Cs2WOBr5 [I4mm] / PBEsol / ΔE$_{f}$ -1.5 eV/atom
TiAgZnIn [P4mm] / r2SCAN+SOC (remark: doubtful: it includes the strain energy of another functional's geometry) / ΔE$_{f}$ -0.1 eV/atom
Cu3Au-type Pd$_{3}$Pu / vdW-DF-cx (remark: doubtful: it includes the strain energy of another functional's geometry) / ΔE$_{f}$ -0.1 eV/atom
FeVP [Pnma, no. 62] / PET-OMat-S (machine-learned potential) / ΔE$_{f}$ -0.8 eV/atom
Sc3PdGe3 [C2/m] / MACE-MPA-0 (machine-learned potential) / ΔE$_{f}$ -0.9 eV/atom
Pt$_{4}$S$_{3}$Se$_{5}$ [Cm, no. 8], nanosheet, 1 ML / r2SCAN+D3(BJ) / ΔE$_{f}$ -0.4 eV/atom
Ti$_{5}$GeSb$_{2}$ [I4/mcm, no. 140] / HSE06 (remark: doubtful: it includes the strain energy of another functional's geometry) / ΔE$_{f}$ -0.7 eV/atom
CrV$_{7}$ [I4/mmm, no. 139] / r2SCAN+rVV10 / ΔE$_{f}$ 0.0 eV/atom
W$_{2}$P$_{3}$ [C2/m, no. 12] / r2SCAN / ΔE$_{f}$ -0.4 eV/atom
InBa [Cmcm, no. 63] / PBEsol / ΔE$_{f}$ -0.5 eV/atom
Ir2PdSn4 [R-3m] / r2SCAN+D3(BJ)-ATM (remark: doubtful: it includes the strain energy of another functional's geometry) / ΔE$_{f}$ -0.3 eV/atom
TaFr$_{2}$Cl$_{6}$ [Fm$\bar{3}$m, no. 225] / r2SCAN / ΔE$_{f}$ -1.9 eV/atom
Co3CuAl4 [P4/mmm] / r2SCAN+rVV10 / ΔE$_{f}$ -0.5 eV/atom
RuZr$_{2}$Ge$_{2}$ [P4/mbm, no. 127] / r2SCAN / ΔE$_{f}$ -0.8 eV/atom
Mo$_{5}$NbTi [Fmm2, no. 42] / HSE06 (remark: doubtful: it includes the strain energy of another functional's geometry) / ΔE$_{f}$ 0.0 eV/atom
Mg$_{4}$Hg$_{3}$SnS$_{6}$Te$_{2}$ [I4mm, no. 107] / r2SCAN / ΔE$_{f}$ -0.8 eV/atom